Simulation summary

When trigonal Li3NpAs2 (No. 164) is calculated with DFT-r2SCAN, the volume per atom is 18.1 Å3/atom.
When SrCa2YPd (P4/mmm) is calculated with DFT-r2SCAN, the volume per atom is 36.7 Å3/atom.
We ran DFT-r2SCAN on Sc4RhAu3 (Pmmm) and found that its volume per atom is 18.7 Å3/atom.
We ran r²SCAN+U on K2AgCoF6 (P-1) and found that its volume per atom is 15.0 Å3/atom.